Calculated properties

HSE06 run on SiO2 on (001) silicon under 1.5% in-plane biaxial compression, Si atom (bonded to 1 H at 1.46 Å, 2 O at 1.62 to 1.76 Å and 1 Si at 2.31 Å; bonded to the added H; 0.2 Å into the Si from the interface) at interstitial H (charge +1; 0.5 Å into the amorphous SiO2 from the interface) in a stack (remark: one small model of the interface; includes a wider rearrangement of the stack) finished: q_Si (IAO, ground state) = 1.08 e